First-principles data

* low-density a-InGaZnO<sub>4</sub> (ρ = 5.53 g/cm³), Ga atom (with a share of the trapped electrons; neighbours O at 1.81, 1.85 and 1.89 Å; nearest metal Zn at 2.59 Å; 1.56 Å from the defect) at an O vacancy (charge 0; the missing O was bonded to 1 In, 1 Ga and 1 Zn; nearest metals Ga at 1.6 Å, In at 1.8 Å, Zn at 1.9 Å, Zn at 3.1 Å and Zn at 3.1 Å): r²SCAN (remark: not checked against measurements; a learned potential made the glass; includes a lasting rearrangement of the glass; with the core hole its sign may differ) Ga 1s binding energy shift in the initial-state approximation, relative to the Ga mean in the pristine film 0.03 eV, Ga 1s binding energy shift without final-state effects, relative to the same atom in the absence of the defect -0.06 eV
* amorphous In-Ga-Zn-O (In:Ga:Zn = 1:2:1), Ga atom (bonded to 5 O; 3.86 Å from the defect) at an O vacancy holding two H (charge 0; as two H on metals; the missing O was bonded to 1 In, 2 Ga and 1 Zn; nearest metals Zn at 1.9 Å, Ga at 2.0 Å, In at 2.2 Å, Ga at 3.0 Å and Ga at 3.2 Å): r²SCAN (remark: not checked against measurements; a learned potential made the glass; includes a lasting rearrangement of the glass; with the core hole its sign may differ) Ga 1s binding energy shift in the initial-state approximation, relative to the Ga mean in the pristine film 0.27 eV, Ga 1s binding energy shift without final-state effects, relative to the same atom in the absence of the defect -0.04 eV
* amorphous indium-gallium oxide (1:1 In:Ga), Ga atom (bonded to 4 O; 3.34 Å from the defect) at an O vacancy (charge +2; the missing O was bonded to 2 In and 1 Ga; nearest metals In at 2.1 Å, Ga at 2.5 Å, In at 2.6 Å, In at 3.2 Å and In at 3.3 Å): r²SCAN (remark: not checked against measurements; a learned potential made the glass; includes a lasting rearrangement of the glass; without the cell's charged background, about 0.2 eV higher per unit of positive charge; with the core hole its sign may differ) Ga 1s binding energy shift in the initial-state approximation, relative to the Ga mean in the pristine film 0.44 eV, Ga 1s binding energy shift without final-state effects, relative to the same atom in the absence of the defect 0.42 eV
* amorphous indium-gallium oxide (2:1 In:Ga), Ga atom (bonded to 5 O; to 4 O without the defect; 3.54 Å from the defect) at an O vacancy holding one H (charge -1; as H on metal; the missing O was bonded to 3 In and 1 Ga; nearest metals In at 1.7 Å, Ga at 2.2 Å, In at 2.2 Å, Ga at 2.5 Å and Ga at 3.5 Å): r²SCAN (remark: not checked against measurements; a learned potential made the glass; metals trap two of the electrons, and in HSE06 such forms are almost never as stable as charge +1; without the cell's charged background, about 0.2 eV higher per unit of positive charge; with the core hole its sign may differ) Ga 1s binding energy shift in the initial-state approximation, relative to the Ga mean in the pristine film 0.34 eV, Ga 1s binding energy shift without final-state effects, relative to the same atom in the absence of the defect 0.08 eV
* amorphous In-Ga-Zn oxide (In:Ga:Zn = 10:1:1), Ga atom (bonded to 6 O; 3.65 Å from the defect) at an O vacancy (charge 0; the missing O was bonded to 4 In; nearest metals In at 1.7 Å, In at 2.3 Å, In at 2.6 Å, In at 2.7 Å and Ga at 3.4 Å): r²SCAN (remark: not checked against measurements; a learned potential made the glass; it may ionize in a larger cell; with the core hole its sign may differ) Ga 1s binding energy shift in the initial-state approximation, relative to the Ga mean in the pristine film 0.04 eV, Ga 1s binding energy shift without final-state effects, relative to the same atom in the absence of the defect 0.14 eV
* amorphous Ga<sub>2</sub>O<sub>3</sub>, Ga atom (bonded to 5 O; to 6 O without the defect; 2.78 Å from the defect) at interstitial H (charge +1; as a hydroxyl; nearest metals Ga at 2.5 Å, Ga at 2.7 Å, Ga at 2.8 Å, Ga at 2.8 Å and Ga at 2.8 Å): r²SCAN (remark: not checked against measurements; a learned potential made the glass; without the cell's charged background, about 0.2 eV higher per unit of positive charge; with the core hole its sign may differ) Ga 1s binding energy shift in the initial-state approximation, relative to the Ga mean in the pristine film 0.29 eV, Ga 1s binding energy shift without final-state effects, relative to the same atom in the absence of the defect 0.43 eV
* amorphous In-Ga-Zn-O (In:Ga:Zn = 2:2:1), Ga atom (bonded to 4 O; 2.57 Å from the defect) at interstitial H (charge +1; as a hydroxyl; nearest metals Ga at 2.3 Å, Ga at 2.5 Å, Ga at 2.6 Å, In at 2.7 Å and In at 3.5 Å): r²SCAN (remark: not checked against measurements; a learned potential made the glass; includes a lasting rearrangement of the glass; without the cell's charged background, about 0.2 eV higher per unit of positive charge; with the core hole its sign may differ) Ga 1s binding energy shift in the initial-state approximation, relative to the Ga mean in the pristine film 0.20 eV, Ga 1s binding energy shift without final-state effects, relative to the same atom in the absence of the defect 0.08 eV
* amorphous indium-gallium oxide (1:2 In:Ga), Ga atom (bonded to 4 O; to 5 O without the defect; 3.25 Å from the defect) at an O vacancy holding one H (charge +1; as H on metal; the missing O was bonded to 2 In and 2 Ga; nearest metals Ga at 1.8 Å, Ga at 2.2 Å, In at 2.3 Å, In at 2.7 Å and Ga at 3.5 Å): r²SCAN (remark: not checked against measurements; a learned potential made the glass; includes a lasting rearrangement of the glass; without the cell's charged background, about 0.2 eV higher per unit of positive charge; with the core hole its sign may differ) Ga 1s binding energy shift in the initial-state approximation, relative to the Ga mean in the pristine film 0.08 eV, Ga 1s binding energy shift without final-state effects, relative to the same atom in the absence of the defect 0.55 eV